Calculations on the reaction Ru(EtCp)(dmpd) → Ru(dmpd)* + EtCp* (Ru(EtCp)(dmpd) = (2,4-dimethylpentadienyl)(ethylcyclopentadienyl)ruthenium) at a full inhibitor layer of aniline (bound by aniline → C6H6N* + ½ H2; 5.4 per nm²) on Cu (111), bare (1.48 nm² of surface per supercell) with rev-vdW-DF2//r2SCAN+rVV10 (remark: not checked against measurements; a surface atom is drawn up, over an unknown barrier; from a constrained structure, not a true saddle) yield an ETS relative to the separated reactants of 2.82 eV, an activation barrier relative to the adsorbed state of 3.27 eV and a shift of the transition-state energy by the inhibitor, inhibited less uninhibited surface, each at its best site of 2.31 eV. With r2SCAN+rVV10, we obtain for the reaction Ru(tmm)(CO)3 → Ru(tmm)(CO)2* + CO* (Ru(tmm)(CO)3 = tricarbonyl(trimethylenemethane)ruthenium) at a full inhibitor layer of octylphosphonic acid (bound by OctPO3H2 → PC8H18O3* + ½ H2; 5.7 per nm²), less one molecule per cell, on bare Ru(0001) (1.57 nm² cell) (remark: not checked against measurements; from a constrained structure, not a true saddle; the inhibitors move aside, over an unknown barrier; the reference layer relaxed to a lower form) an ETS relative to the separated reactants of 4.09 eV, an activation barrier relative to the adsorbed state of 4.67 eV and a shift of the transition-state energy by the inhibitor, inhibited less uninhibited surface, each at its best site of 8.02 eV. With rev-vdW-DF2//r2SCAN+rVV10, we obtain for the reaction O-H* + MoCl5 → O-MoCl4* + HCl (with that O pulled off the surface) on OH-terminated monoclinic HfO2(-111) (2.3 terminal and 2.3 bridging OH nm⁻²) (1.31 nm² of surface per supercell) (remark: r2SCAN+rVV10 missed its lab check on barriers; a lower path may exist; other bonds change too) an ETS relative to the separated reactants of -1.48 eV. With rev-vdW-DF2//r2SCAN+rVV10, we obtain for the reaction [C5H8N]* + Hf(NMe2)4 → NMe2* + [C5H8N]Hf(NMe2)3* (Hf(NMe2)4 = tetrakis(dimethylamido)hafnium) at a full inhibitor layer of pentanenitrile (bound by BuCN → C5H8N* + ½ H2; 2.7 per nm²) on W (110), bare (1.48 nm² of surface per supercell) (remark: not checked against measurements; the top may be a constrained point on the way into the layer) an ETS relative to the separated reactants of 0.87 eV and an activation barrier relative to the adsorbed state of 1.64 eV. Calculations on the reaction MoCl5 → MoCl4* + Cl* at a full inhibitor layer of phenol (bound by phenol → C6H5O* + ½ H2; 5.6 per nm²) on bare TiN(100) (1.78 nm² cell) with optB88-vdW//r2SCAN+rVV10 (remark: not checked against measurements; the top may be a constrained point on the way into the layer) yield an ETS relative to the separated reactants of 3.96 eV and a shift of the transition-state energy by the inhibitor, inhibited less uninhibited surface, each at its best site of 9.03 eV. With r2SCAN+rVV10, we obtain for the reaction O-[C3H9Si]* + HfCl4 → O-HfCl3* + [C3H9Si]Cl at a full inhibitor layer of (dimethylamino)trimethylsilane (bound by SiMe3(NMe2) → SiC3H9* + C2H6N*; 0.7 per nm²) on dehydrated a-SiO2 (1.4 free OH nm⁻², strained and exposed Si) (1.45 nm² of surface per supercell) (remark: not checked against measurements; one patch of a glass that a learned potential made; the slab has a lower form) an ETS relative to the separated reactants of 1.22 eV, an activation barrier relative to the adsorbed state of 2.19 eV, a reaction energy from the separated reactants to the adsorbed products of 0.35 eV and a reaction energy including product desorption, relative to the separated reactants of 0.08 eV.